Calculated properties

formula; system; functional; remark; forward intrinsic coercive field (maximum-slope estimate from the switching path) [MV/cm]; intrinsic coercive field from the maximum slope of the switching path, backward [MV/cm]
polar o-Hf₀.₅Zr₀.₅O₂ with 6.25% of the cations replaced by Sn; (111) film at 0% biaxial strain, one quasi-random Hf15Zr15Sn2O64 cell, uniform polarization reversal with oxygen crossing the cation planes, through Pbcm; DFT (LDA); "the same calculation in r2SCAN+rVV10 missed its lab check; real films switch at far lower fields"; 16.0; 16.8
wurtzite AlN with Mg on 16.7% of the cation sites and Ti on 16.7% of the cation sites; (0001) film at +1% biaxial strain, one quasi-random Al32Mg8Ti8N48 cell, uniform polarization reversal through the layered hexagonal structure; DFT-PBEsol; "the same calculation in r2SCAN+rVV10 missed its lab check; real films switch at far lower fields"; 16.8; 16.4
Pca2₁ Hf₀.₅Zr₀.₅O₂ with 6.25% Al on cation sites and 3.12% Cl on anion sites; stress-free, one quasi-random Hf15Zr15Al2O62Cl2 cell, uniform polarization reversal with oxygen crossing the cation planes, through Pbcm; DFT (LDA); "the same calculation in r2SCAN+rVV10 missed its lab check; real films switch at far lower fields"; 16.3; 16.3
wurtzite AlN with Mg on 8.33% of the cation sites and Hf on 8.33% of the cation sites; (0001) film at +3% biaxial strain, one quasi-random Al40Mg4Hf4N48 cell, uniform polarization reversal through the layered hexagonal structure; r2SCAN+rVV10; "this method missed its lab check; real films switch at far lower fields"; 15.7; 15.6
polar orthorhombic Pca2_1 phase of HfO₂ with 12.5% of its cations replaced by La clustered on neighbouring sites and 3.12% of its O sites vacant for charge compensation; stress-free, Hf28La4O62 cell, uniform polarization reversal with oxygen crossing the cation planes, through Pbcm; DFT (LDA); "the same calculation in r2SCAN+rVV10 missed its lab check; the polar phase is strongly distorted; real films switch at far lower fields"; 22.9; 22.6
polar Pca2₁ ZrO₂ containing Nd on 6.25% of cation sites together with compensating O-site vacancies on 1.56% of O sites; (001) film at 0% biaxial strain, one quasi-random Zr30Nd2O63 cell, uniform polarization reversal with the polar and spacer layers swapping roles; DFT-PBEsol; "the same calculation in r2SCAN+rVV10 missed its lab check; real films switch at far lower fields"; 7.8; 2.9
Pca2₁ HfO₂ with 6.25% Gd on cation sites and 3.12% F on anion sites; stress-free, one quasi-random Hf30Gd2O62F2 cell, uniform polarization reversal with oxygen crossing the cation planes, through Pbcm; DFT (LDA); "the same calculation in r2SCAN+rVV10 missed its lab check; real films switch at far lower fields"; 21.9; 20.4
polar o-ZrO₂ with 6.25% of the cations replaced by Sn; (001) film at 0% biaxial strain, one quasi-random Zr30Sn2O64 cell, uniform polarization reversal with oxygen crossing the cation planes, through Pbcm; DFT (LDA); "the same calculation in r2SCAN+rVV10 missed its lab check; real films switch at far lower fields"; 14.1; 14.1
Pca2₁ ZrO₂ with 3.12% Y on cation sites and 1.56% H on anion sites; stress-free, one quasi-random Zr31YO63H cell, uniform polarization reversal through the tetragonal structure; DFT (LDA); "the same calculation in r2SCAN+rVV10 missed its lab check; real films switch at far lower fields"; 9.4; 9.3
Zn-Ti co-doped wurtzite Al₀.₆₇Sc₀.₃₃N with 2.08% Zn and 2.08% Ti on the cation sites; stress-free, one quasi-random Al30Sc16TiZnN48 cell, uniform polarization reversal through the layered hexagonal structure; DFT (LDA); "the same calculation in r2SCAN+rVV10 missed its lab check; real films switch at far lower fields"; 7.0; 6.0
polar Pca2₁ HfO₂ containing In on 6.25% of cation sites together with compensating O-site vacancies on 1.56% of O sites; (111) film at 0% biaxial strain, one quasi-random Hf30In2O63 cell, uniform polarization reversal with oxygen crossing the cation planes, through Pbcm; r2SCAN+rVV10; "this method missed its lab check; real films switch at far lower fields"; 19.9; 18.9
polar o-Hf₀.₅Zr₀.₅O₂ with 12.5% of the cations replaced by Ti; (111) film at 0% biaxial strain, one quasi-random Hf14Zr14Ti4O64 cell, uniform polarization reversal with the polar and spacer layers swapping roles; r2SCAN+rVV10; "this method missed its lab check; another path to the same state is lower; real films switch at far lower fields"; 9.1; 9.9